Simulation summary

compound	case	theory	remark	work function of the surface without the monolayer [eV]
Al(111) (clean surface)	ordered monolayer of the thiol C6H6S (R-SH → RS* + ½ H2, R = phenyl), 4.15 molecules per nm², 2 per cell	rev-vdW-DF2	not checked against measurements	4.23